Simulation summary

Crystal, Symmetry, Theory, Result
monoclinic Na₂EuScO₄, Cm, r2SCAN meta-GGA, volume 12.9 Å³ per atom
tetragonal LaPdBiSb, P4/nmm, r2SCAN meta-GGA, volume 26.9 Å³ per atom
monoclinic TlAlSe₂, C2/c, DFT (PBE), energy of formation -0.76 eV per atom
monoclinic CsNa₃SiO₄, C2/c, r2SCAN meta-GGA, volume 14.5 Å³ per atom